First-principles data

Compound & Symmetry & Case & Theory & Remark & Result \\
\hline
ZrSi & Cmcm & 0.2 at.% excess Si & RPBE + transition-state theory with r2SCAN vibrations & the same calculation in r2SCAN missed its lab check on diffusion in compounds; a lower path may exist & Arrhenius activation energy at 300 °C of the net-transport (not tracer) diffusivity of Zr (along c) 3.07 eV; log10 of the net-transport (not tracer) diffusivity of Zr in cm²/s at 100 °C (along c) -46.9; log10 of the net-transport (not tracer) diffusivity of Zr in cm²/s at 300 °C (along c) -32.5; log10 of the net-transport (not tracer) diffusivity of Zr in cm²/s at 400 °C (along c) -28.4 \\
Zr3Al & Pm-3m & stoichiometric crystal & RPBE + transition-state theory with r2SCAN vibrations & the same calculation in r2SCAN missed its lab check on diffusion in compounds; leaves out a mechanism that could be faster; a lower path may exist & Arrhenius activation energy at 300 °C of the net-transport (not tracer) diffusivity of Zr 2.96 eV; log10 of the net-transport (not tracer) diffusivity of Zr in cm²/s at 100 °C -40.5; log10 of the net-transport (not tracer) diffusivity of Zr in cm²/s at 300 °C -26.6; log10 of the net-transport (not tracer) diffusivity of Zr in cm²/s at 400 °C -22.7 \\
tetragonal Al$_{3}$Zr (zirconium trialuminide) & I4/mmm, tetragonal & 0.2 at.% excess Al, D023 structure & RPBE + transition-state theory with r2SCAN vibrations & the same calculation in r2SCAN missed its lab check on diffusion in compounds; a lower path may exist & Arrhenius activation energy at 300 °C of the net-transport (not tracer) diffusivity of Zr (along c) 4.49 eV; log10 of the net-transport (not tracer) diffusivity of Zr in cm²/s at 100 °C (along c) -60.9; log10 of the net-transport (not tracer) diffusivity of Zr in cm²/s at 300 °C (along c) -39.7; log10 of the net-transport (not tracer) diffusivity of Zr in cm²/s at 400 °C (along c) -33.9 \\
ZrAl & Cmcm & stoichiometric crystal & r2SCAN + transition-state theory with r2SCAN vibrations & this method missed its lab check on diffusion in compounds; a lower path may exist & Arrhenius activation energy at 300 °C of the net-transport (not tracer) diffusivity of Zr (along a) 4.66 eV; log10 of the net-transport (not tracer) diffusivity of Zr in cm²/s at 100 °C (along a) -63.7; log10 of the net-transport (not tracer) diffusivity of Zr in cm²/s at 300 °C (along a) -41.8; log10 of the net-transport (not tracer) diffusivity of Zr in cm²/s at 400 °C (along a) -35.7; prefactor of the net-transport (not tracer) diffusivity of Zr (along a) 0.2 cm²/s; activation volume of the net-transport (not tracer) diffusivity of Zr (along a) 0.97 atomic volumes \\
orthorhombic ZrSi$_{2}$ (zirconium disilicide) & Cmcm, orthorhombic & 0.2 at.% excess Zr & PBEsol + transition-state theory with r2SCAN vibrations & the same calculation in r2SCAN missed its lab check on diffusion in compounds; a lower path may exist & Arrhenius activation energy at 300 °C of the net-transport (not tracer) diffusivity of Zr (along b) 2.44 eV; log10 of the net-transport (not tracer) diffusivity of Zr in cm²/s at 100 °C (along b) -37.7; log10 of the net-transport (not tracer) diffusivity of Zr in cm²/s at 300 °C (along b) -26.1; log10 of the net-transport (not tracer) diffusivity of Zr in cm²/s at 400 °C (along b) -22.9 \\
tetragonal Zr$_{2}$Si (dizirconium silicide) & I4/mcm, tetragonal & 0.2 at.% excess Zr & r2SCAN + transition-state theory with r2SCAN vibrations & this method missed its lab check on diffusion in compounds; a lower path may exist & Arrhenius activation energy at 300 °C of the net-transport (not tracer) diffusivity of Zr (along c) 2.22 eV; log10 of the net-transport (not tracer) diffusivity of Zr in cm²/s at 100 °C (along c) -34.1; log10 of the net-transport (not tracer) diffusivity of Zr in cm²/s at 300 °C (along c) -23.5; log10 of the net-transport (not tracer) diffusivity of Zr in cm²/s at 400 °C (along c) -20.6; prefactor of the net-transport (not tracer) diffusivity of Zr (along c) 0.0001 cm²/s; activation volume of the net-transport (not tracer) diffusivity of Zr (along c) 0.36 atomic volumes \\